DFT results

4H-Ge, substitutional sulfur (site 1 of 2), substitution level 1/32 | DFT (r2SCAN) | a-axis length 4.038 Å | cell length c 13.05 Å | average distance from the impurity site to the 4 nearest atoms 2.552 Å | volume change per atom 1.056 %
La5Pb3Sb (P6_3/mcm, No. 193) | DFT (r2SCAN) | a-axis length 9.851 Å | cell length c 7.343 Å
Y3GeTe2 (C2/m), Sc substituting for Y (site 2 of 2), 1 in 18 | DFT (r2SCAN) | a-axis length 7.417 Å | unit-cell parameter b 12.84 Å | cell length c 7.499 Å | average distance from the impurity site to the 6 nearest atoms 2.996 Å | volume change per atom -0.693 %
Ta2AuAl, thin (110)-oriented layer, ~8 Å thick | DFT (PBEsol) | a-axis length 4.022 Å | unit-cell parameter b 8.292 Å | mean nearest-neighbor separation 2.723 Å | distance between the outermost atomic planes 6.309 Å
La2Mo2O7 (I4_1/amd, No. 141), selenium-on-oxygen substitution (next to 2 Mo), substitution level 1/28 | DFT (r2SCAN) | a-axis length 7.539 Å | cell length c 10.85 Å | average distance from the impurity site to the 2 nearest atoms 2.443 Å | volume change per atom 3.710 %
Mg7ZnO8 (Pmmm, No. 47), nitrogen-on-oxygen substitution (site 1 of 4), substitution level 1/16 | DFT (r2SCAN) | a-axis length 2.971 Å | unit-cell parameter b 6.004 Å | cell length c 8.430 Å | average distance from the impurity site to the 6 nearest atoms 2.138 Å | volume change per atom 1.059 %
In3Ga2Sb5 (F222, No. 22), tin-on-antimony substitution (site 3 of 3), substitution level 1/15 | DFT (r2SCAN) | a-axis length 6.348 Å | unit-cell parameter b 6.361 Å | cell length c 32.28 Å | average distance from the impurity site to the 4 nearest atoms 2.776 Å | volume change per atom -0.070 %
NiAs-type TiS, fluorine-on-sulfur substitution, substitution level 1/18 | DFT (r2SCAN) | a-axis length 3.252 Å | cell length c 6.469 Å | volume change per atom -0.091 %
Y4Rh3Au (P4/mmm, No. 123), hafnium-on-yttrium substitution (13-fold site), substitution level 1/16 | DFT (r2SCAN) | a-axis length 3.431 Å | cell length c 13.98 Å | average distance from the impurity site to the 13 nearest atoms 3.078 Å | volume change per atom -0.788 %
BiSeO (I4/mmm, No. 139), sulfur-on-selenium substitution, substitution level 1/10 | DFT (r2SCAN) | a-axis length 3.988 Å | cell length c 15.46 Å | average nearest-neighbor distance at the doped site 2.226 Å | volume change per atom -0.815 %
Ca3AuAl3Ge2 (P31m, No. 157) | DFT (r2SCAN) | a-axis length 6.996 Å | cell length c 4.380 Å
Ti5Pt (P2/m) | DFT (PBEsol) | a-axis length 4.312 Å | unit-cell parameter b 3.273 Å | cell length c 7.104 Å | ρ 7.550 g/cm3 | mean nearest-neighbor separation 2.706 Å | mean bond length at the Pt site for 8-fold coordination 2.702 Å
GeNO2 (Pm, No. 6) | rVV10 | a-axis length 4.976 Å | unit-cell parameter b 3.018 Å | cell length c 8.056 Å
LaScGa2 (P4/mmm, No. 123), lithium-on-gallium substitution, doped with 12.5% lithium | DFT (r2SCAN) | a-axis length 3.544 Å | cell length c 7.172 Å | average distance from the impurity site to the 13 nearest atoms 3.243 Å | volume change per atom 0.341 %
Ir3Si2 (P-3m1, No. 164) | DFT (r2SCAN) | a-axis length 3.982 Å | cell length c 5.135 Å
Ga3NPSb (P3m1, No. 156) | DFT (r2SCAN) | a-axis length 3.785 Å | cell length c 9.555 Å | ρ 5.265 g/cm3 | mean nearest-neighbor separation 2.214 Å | minimum distance between any two atoms 1.948 Å
Hf2Zr4AgAu (P4/mmm) | DFT (r2SCAN) | a-axis length 3.201 Å | cell length c 8.305 Å | ρ 10.02 g/cm3 | mean nearest-neighbor separation 3.040 Å | mean bond length at the Ag site for 12-fold coordination 3.073 Å | mean bond length at the Au site for 12-fold coordination 3.073 Å
Cr3Ir (Pm-3n), Mg substituting for Ir, 25% Mg | DFT (r2SCAN) | a-axis length 4.629 Å | volume change per atom 1.134 %
Ti6C2NO3 (C2/m, No. 12) | DFT (r2SCAN) | a-axis length 5.228 Å | unit-cell parameter b 9.056 Å | cell length c 5.304 Å
Rb2GeCl4Br2 (I4/mmm, No. 139), selenium-on-chlorine substitution, substitution level 1/16 | DFT (r2SCAN) | a-axis length 7.278 Å | cell length c 10.07 Å | average nearest-neighbor distance at the doped site 2.399 Å | volume change per atom 0.749 %
Ta2MoCo8Ni (P3m1, No. 156) | DFT (PBEsol) | a-axis length 4.630 Å | cell length c 7.531 Å
alpha-GeTe (R3m), Cr substituting for Ge, 3.7% Cr | DFT (r2SCAN) | a-axis length 4.179 Å | cell length c 11.11 Å | average distance from the impurity site to the 6 nearest atoms 2.946 Å | volume change per atom 0.073 %
SnGe4 (Imma), Sb substituting for Sn, 1 in 6 | DFT (r2SCAN) | a-axis length 4.155 Å | unit-cell parameter b 4.158 Å | cell length c 29.45 Å | average distance from the impurity site to the 4 nearest atoms 2.662 Å | volume change per atom 1.014 %
HfSnS4 (C2/m, No. 12), arsenic-on-sulfur substitution (next to 2 Hf and 1 Sn), substitution level 1/24 | r²SCAN+D3(BJ) | a-axis length 12.02 Å | unit-cell parameter b 3.667 Å | cell length c 6.387 Å | average distance from the impurity site to the 3 nearest atoms 2.705 Å | volume change per atom 0.297 %